Computed values

cubic Dy2Ge2O7 by HSE06 with spin-orbit coupling where it matters, at 300 K (remark: without spin-orbit coupling) -> HSE06 density-of-states hole mass mdh 9.83 m0
InGeSiP (Pmm2) by r²SCAN -> electronic part of the relative permittivity at the r²SCAN level 11.83